First-principles data

Hf2In2N (space group #166) | TM | density of states within about 0.2 eV of the Fermi level 0.373 states/eV per atom
IrRh (space group #166) | DFT-LDA | density of states within about 0.2 eV of the Fermi level 1.095 states/eV per atom | mean Fermi velocity 6.315 10⁵ m/s
Ba2LiAuAs2 (space group #187), biaxially strained by -1% in the (10-10) plane | r2SCAN+rVV10 | density of states within about 0.2 eV of the Fermi level 0.021 states/eV per atom | energy relative to the unstrained cell 1.731 meV/atom | mean in-plane stress, positive in tension -1.037 GPa
SrRu2As2 (space group #139) | DFT (PBEsol) | density of states within about 0.2 eV of the Fermi level 0.341 states/eV per atom
YNiMnZn (space group #160) | HSE06 hybrid DFT | density of states within about 0.2 eV of the Fermi level 0.440 states/eV per atom | spin polarisation near the Fermi level 9.29 % | largest spin moment on one atom 4.261 μB
orthorhombic copper germanium selenide, biaxially strained by +0.5% in the (010) plane | r2SCAN+SOC | density of states within about 0.2 eV of the Fermi level 0.134 states/eV per atom
CaAg4P2 (space group #65), pressurized to 5 GPa | DFT-LDA | density of states within about 0.2 eV of the Fermi level 0.233 states/eV per atom
B2 VRu (space group #221), biaxially strained by -1% in the (111) plane | DFT-LDA | density of states within about 0.2 eV of the Fermi level 1.620 states/eV per atom | mean Fermi velocity 3.017 10⁵ m/s
Pd2CuAl3 (space group #123) | r2SCAN meta-GGA | density of states within about 0.2 eV of the Fermi level 0.256 states/eV per atom | Drude plasma energy (mean over directions) 6.920 eV | Drude plasma energy (in the basal plane) 7.439 eV | Drude plasma energy (along c) 5.744 eV | resistivity times mean free path, ρλ (mean over directions) 10.54 10⁻¹⁶ Ω m² | resistivity times mean free path, ρλ (in the basal plane) 9.469 10⁻¹⁶ Ω m²
HfNbAsP (space group #186), with the lattice vectors of HfZrAsP | MS2 | density of states within about 0.2 eV of the Fermi level 0.471 states/eV per atom
MgZr3 (space group #194) | r2SCAN+SOC (remark: doubtful: the average over energy may be far from the value at the Fermi level itself, and can even change the other way) | density of states within about 0.2 eV of the Fermi level 1.246 states/eV per atom
BaCuBi (space group #187) | vdW-DF2 | density of states within about 0.2 eV of the Fermi level 0.083 states/eV per atom